untwisted double-layer WS<sub>2</sub> with staggered AbA BcB stacking order, biaxially strained by +4%, stacking written from the bottom layer up, anion sites capitalized / rev-vdW-DF2 (remark: not checked against measurements) / valence band edge E<sub>v</sub> relative to the vacuum above the top surface -5.375 eV / energy of the conduction band bottom with the top-side vacuum level set to zero -4.797 eV
a 5-layer stack of MoS2 in AbA BcB AbA BaB AcA stacking, sites lettered from the bottom, anions in capitals / LDA (remark: not checked against measurements) / valence band edge E<sub>v</sub> relative to the vacuum above the top surface -5.475 eV / energy of the conduction band bottom with the top-side vacuum level set to zero -4.675 eV